formula & space group & theory & remark & alloy formation enthalpy from the Cm parent compounds InAl$_{4}$Sb$_{5}$ and InAl$_{4}$P$_{5}$ [meV/atom] \\
\hline
Al$_{4}$InP$_{3}$Sb$_{2}$ & Cm, No. 8 & LDA (VWN) & doubtful: it includes the strain energy of another functional's geometry & 43.43 \\